{"compound": "stannite-type CoCu₂SiS₄", "method": "r²SCAN", "remark": "without LO-TO splitting", "top optical phonon [cm⁻¹]": 488}
{"compound": "TiMnLa₂O₆", "space_group": "P2₁/c", "method": "r²SCAN+U", "remark": "without LO-TO splitting", "top optical phonon [cm⁻¹]": 672}